Formula & Symmetry & Case & Method & DOS within ~0.4 eV of E_F [states/eV per atom] \\
\hline
Cu4GaSn3Sr2 & P-4m2, no. 115 & neutral xenon interstitial defect, 30-atom supercell & r2SCAN+SOC & 0.335 \\